| Compound | Space group | System | Functional | Remark | Result |
|---|---|---|---|---|---|
| Bi6 La2 Ni1 S2 Sr1 Y5 | P63mc, #186 | (0001) surface plane | RPBE | - | adsorption energy of H by RPBE -0.95 eV |
| Ni3SnGe | Pmma | - | RPBE | −0.53 eV and −0.68 eV on other faces | adsorption energy of H by RPBE -0.46 eV |
| Al1 Pt6 Zn1 | P4/mmm, #123 | (112) surface plane | RPBE | - | adsorption energy of H by RPBE -0.39 eV; adsorption energy of OH by RPBE 0.12 eV; adsorption energy of H less that of OH by RPBE -0.51 eV |
| Ni3GeSi5 | P3m1 | (0001) surface | RPBE | - | adsorption energy of H by RPBE -0.17 eV; adsorption energy of CO by RPBE -0.07 eV; adsorption energy of H less that of CO by RPBE -0.10 eV |
| Ga4 Mn1 | Im-3m, #229 | (110) surface plane | RPBE | - | adsorption energy of H by RPBE -0.24 eV |
| Hg3 Zr2 | I4/mmm, #139 | (001) surface plane, slab: large | RPBE | relaxed again to a volume 9% larger than its try's | adsorption energy of H by RPBE 0.41 eV; adsorption energy of OH by RPBE 0.66 eV; adsorption energy of H less that of OH by RPBE -0.25 eV |
| Ga1 Ge2 Ru3 | Cmmm, #65 | (100) surface plane | RPBE | - | adsorption energy of H by RPBE -0.25 eV; adsorption energy of S by RPBE -1.04 eV; adsorption energy of H less that of S by RPBE 0.79 eV |
| TiW2Au | P4/nmm | (110) surface, slab: large | RPBE | - | adsorption energy of H by RPBE -0.81 eV |
| Co1 Ga2 Ni1 | Fm-3m, #225 | (110) surface plane | RPBE | - | adsorption energy of H by RPBE -0.10 eV; adsorption energy of CH3 by RPBE 1.18 eV; adsorption energy of H less that of CH3 by RPBE -1.28 eV |
| Si3 Te7 V8 | Amm2, #38 | (011) surface plane, slab: large | RPBE | - | adsorption energy of H by RPBE -0.48 eV; adsorption energy of H less that of S by RPBE 0.50 eV |
| Ba1 K1 Nb4 O9 Ta1 | P4mm, #99 | (001) surface plane, slab: large | RPBE | - | adsorption energy of H by RPBE -0.09 eV; adsorption energy of S by RPBE -1.05 eV; adsorption energy of H less that of S by RPBE 0.96 eV |
| HfGe2 | Cmcm | (131) surface | RPBE | - | adsorption energy of H by RPBE -0.03 eV |
| Ga3 Ni2 Rh2 Sn2 | P4/nmm, #129 | (001) surface plane, slab: large | RPBE | - | adsorption energy of H by RPBE 0.43 eV |
| Co5 Pt7 | Cm, #8 | (311) surface plane | RPBE | - | adsorption energy of H by RPBE -0.38 eV; adsorption energy of CO by RPBE -1.38 eV; adsorption energy of H less that of CO by RPBE 1.00 eV |
| Cs3 In1 O3 | Cmce, #64 | (001) surface plane | RPBE | relaxed again to a c axis 14% longer than its try's | adsorption energy of H by RPBE -0.41 eV |
| Cd1 Cu1 Mg1 Rh1 Sb2 | Cc, #9 | (010) surface plane | RPBE | - | adsorption energy of H by RPBE -0.21 eV |